Formula & Symmetry & System & Theory & Remark & Highest stable charge [e] \\
\hline
ordered Hf0.5Zr0.5O2 & Pc & Va_O-Sr_Hf associate, ordered alloy & DFT-HSE06 & the host may rearrange around Sr_Hf–v_O(+2); shallow levels aren't counted & 2 \\